amorphous MoO3 slab with a surface OH density of 4.1 per nm², modeling the native oxide on molybdenum, reaction O-H* + HfCl4 → O-HfCl3* + HCl at a full inhibitor layer of aniline (bound by aniline + OH* → C6H6N* + H2O; 2.7 per nm²), less one molecule per cell,, 1.46 nm² cell by HSE06-D3(BJ)//r2SCAN+rVV10 (remark: not checked against measurements; a structure isn't fully relaxed; one patch of a glass that a learned potential made) => reaction energy (from the separated reactants to the separated products) -0.55 eV
CuAl2 (I4/mcm, no. 140), Ir-on-Cu substitution, rich limits set by the pure elements or spontaneous vacancies, ignoring other compounds by optB86b-vdW on r2SCAN geometries (remark: not checked against measurements) => solution energy (Cu-rich, Ir from bulk Ir) -1.51 eV, solution energy (Al-rich, Ir from bulk Ir) -1.99 eV
amorphous SiCN:H dielectric whose H atomic fraction is 21% (represented by Si46N32C26H28), reaction Si-H + HF → Si-F + H2 of one molecule with one Si-H bond, at one 1.49 Å bond picked as typical, with the attacked Si bonded to H at 1.49, N at 1.81, C at 1.94 and C at 2.13 Å, and the leaving H to 1 Si by r2SCAN+rVV10 (remark: not checked against measurements; the glass is a bond-switching model; this glass's gap and easiest reactions may be those of defects) => energy of the molecule beside the bond before it reacts (relative to the free gas and the empty glass) -1.06 eV
AlHMe2 adsorbed on Ru(0001), with a quarter layer of O in hcp hollows (2×2), coverage 0.99 per nm², intact by rev-vdW-DF2 (remark: not checked against measurements; partly dissociated, with a bond stretched by over 18%; counts from the monomer, though the vapour can be largely dimers; at best metastable, as a reacted form is lower in r2SCAN+rVV10) => adsorption energy (negative if bound) -2.53 eV
CH3C(O)2CC(CH2)O_ads on rhodium (211) by r2SCAN+rVV10//rev-vdW-DF2 (remark: the same calculation in rev-vdW-DF2 missed its lab check; the slab's lower magnetic state isn't used) => formation energy (against CH4(g), H2O(g) and H2(g)) 5.49 eV
F on O's site in amorphous In-Ga-Zn oxide (In:Ga:Zn = 2:1:3), at an O site originally bonded to Ga at 1.89 Å, In at 2.09 Å, In at 2.19 Å by DD-PBE0 (remark: a learned potential made the glass; not checked against measurements; one site in one model; may include the glass's own relaxation; includes a lasting rearrangement of the glass) => transition level below conduction band (+1/-1) -1.09 eV
aqueous equilibrium HS⁻ ⇌ S²⁻ + H⁺, ligand, in any protonation state: sulfide by ωB97M-V/SMD//B3LYP-D4 with 12 explicit outer waters plus a DLPNO-CCSD(T) correction found without them (remark: the method's mean absolute error on like measurements is 1.0 log units) => pKa at 25 °C 18.9
amorphous In-Ga-Zn-O (In:Ga:Zn = 1:3:6), O atom (bonded to 1 Ga and 2 Zn at 1.80 to 1.90 Å), defect-free, quenched sample 3 by HSE06 on r2SCAN geometries (remark: such values missed their lab check; a learned potential made the glass) => quadrupole coupling C_Q of ¹⁷O 4.16 MHz
GaAl7N8 (Cm, no. 8), Ta-on-Ga substitution, an ordered alloy, with the pure elements as reservoirs by r2SCAN with HSE06 band edges (remark: not checked against measurements) => formation energy with Fermi level in mid gap 0.47 eV, most stable charge with Fermi level in mid gap 2 e
lead-doped TiO2 anatase (2 Pb in place of titanium and 2 vacant oxygen sites in 8 formula units), lowest arrangement found, stress-free by LDA (remark: the same calculation in r2SCAN+rVV10 missed its lab check; the rutile cell is probably only metastable; the rutile cell is partly reconstructed; the anatase cell is probably only metastable; these methods wrongly put other TiO2 phases below rutile) => energy relative to the rutile phase -67.7 meV per formula unit
SiH3(NEt2) adsorbed on hydroxylated monoclinic HfO2(-111), with 2.3 terminal OH and 2.3 bridging OH per nm², coverage 0.76 per nm², intact by ωB97M-V//r2SCAN+rVV10 (remark: not checked against measurements) => adsorption energy (negative if bound) -1.57 eV
cyclo[CH(O)CHCH2CH2CHCH]* + O* → cyclo[CH(O)CHCH2CHCHCH]* + OH* on Ir(211) by rev-vdW-DF2 => C-H distance in the transition state (breaking bond) 1.35 Å, H-O distance in the transition state (forming bond) 1.35 Å, magnitude of the transition state's imaginary frequency (rigid slab) 1262 cm-1, net Bader charge on the adsorbate in the transition state -1.12 e, zero-point correction to the forward barrier -0.16 eV
gas-phase dissociative electron attachment e⁻ + Ta(NEt)F3 → TaF3 + NEt⁻ by B2GP-PLYP-D3(BJ)//ωB97X-D3(BJ) (remark: not checked against measurements) => thermochemical threshold energy at 0 K 5.83 eV
clean surface of InGaZnO4 in the amorphous phase, surface Ga atom (bonded to 4 O, and to F of the adsorbate; 2.2 Å below the adsorbate-free surface's top heavy atom) beside intact adsorbed SiF4, coverage 0.86 per nm² by HSE06 ΔSCF on r2SCAN+rVV10 geometries (remark: its lab check passed, but had no case like this; one small patch, and a learned potential made the glass) => core-level Ga 2p3/2 binding-energy shift (relative to the substrate's own line) 0.85 eV
N-doped m-HfO2 (P21/c), 3.12% of anion sites substituted, with 1.56% compensating O vacancies, clamped to the polar phase's (111) plane at 0% biaxial strain, in its own lowest orientation, Hf32O61N2 cell by PBEsol (remark: not checked against measurements; the monoclinic phase is strongly distorted) => mean static permittivity (at fixed strain) 24.5, static permittivity normal to the film (at fixed strain, with its long axis at about 55° to the film's normal, its twofold axis at about 55° to the film's normal and the normal within its acute angle) 22.3, mean optical permittivity 5.03, lowest principal static permittivity (at fixed strain) 16.4, middle principal static permittivity (at fixed strain) 23.8, highest principal static permittivity (at fixed strain) 33.2
gaseous Al(O2CH)3, name: tris(formato)aluminium by PBE0-D3(BJ)//ωB97X-D3(BJ) (remark: not checked against measurements) => vertical ionization energy 11.38 eV, adiabatic ionization energy (the cation is rearranged) 10.22 eV